Within DFT (r2SCAN), AsCaRh (P-62m) is found to have a formation energy from the elements of -0.99 eV atom⁻¹.
Within DFT (r2SCAN), C4CoSc3 (Immm) is found to have a volume-normalized absorption cross section of a small nanosphere in water (400–700 nm) of 14 μm²/μm³ and a volume-normalized absorption cross section of a small nanosphere in water (700–1350 nm) of 6.1 μm²/μm³.
BiGaTe (Pm) was studied in r2SCAN shifted to the HSE06 gap + spin-orbit coupling, where its theoretical onset energy in excess of the band gap Eg equals 0.17 eV, its optical absorption edge at 10 μm⁻¹ (direct transitions only) equals 1.69 eV, its direct absorption coefficient at 589 nm equals 20 per μm and its ideal solar cell efficiency η (thickness L = 0.5 μm, direct absorption) equals 21.2 %.
FeRh2Pd (P4/mmm) was studied in DFT (r2SCAN), where its Drude plasma frequency equals 3.44 eV, its vF,rms equals 2.30 ×10⁵ m/s, its product of resistivity and mean free path equals 11.2 ×10⁻¹⁶ Ω m², its ωp,min equals 3.04 eV, its maximum plasma frequency equals 3.62 eV and its ρ0λ along the best axis equals 10.3 ×10⁻¹⁶ Ω m².
Within DFT (r2SCAN), FeRh4Si2 (R-3m) is found to have a first-neighbor distance r(Rh–Si) of 2.40 Å and a first-neighbor distance r(Fe–Rh) of 2.49 Å.
C16H22F4I2N2 (P-1) was studied in hybrid DFT (HSE06), where its theoretical E_gap equals 4.73 eV.
RaSrPb2O6 (Pmc21) was studied in DFT (r2SCAN), where its Pb 6s electron count per atom (filled states) equals 0.9, its mean energy of the filled lead 6s states measured from the valence band edge equals -6.72 eV, its Pb 6p electron count per atom (filled states) equals 0.9, its mean energy of the filled lead 6p states measured from the valence band edge equals -2.99 eV, its O 2p electron count per atom (filled states) equals 5.1 and its mean energy of the filled oxygen 2p states measured from the valence band edge equals -1.35 eV.
Tl2In2SnI6 (C2/m) was studied in r2SCAN+rVV10, where its theoretical E_gap equals 1.77 eV.
Mn12O7F17 (P1) was studied in hybrid DFT (HSE06), where its theoretical E_gap equals 1.53 eV.
CsS3Th (C2/m) was studied in r2SCAN+rVV10 shifted to the HSE06 gap, where its long-wavelength refractive index equals 2.17, its electronic dielectric constant equals 4.72, its refractive index at a wavelength of 589 nm equals 2.27, its optical birefringence (λ → ∞) equals 0.037, its Δn at 589 nm equals 0.052 and its optical absorption edge at 1 μm⁻¹ (direct transitions only) equals 3.32 eV.
Pb2CdO2BrCl (Cm) was studied in r2SCAN+rVV10, where its DOS effective mass m*_DOS (holes) equals 1.3 m_0, its effective density of states in the valence band at 300 K equals 3.8e+19 cm^-3 and its splitting of the top two valence bands equals 0.69 eV.
Ge4La3Ni7 (C2/m) was studied in DFT (r2SCAN), where its L* value equals 78, its CIE a* equals 1, its CIELAB b* equals 5 and its C* value in CIELAB color space equals 6.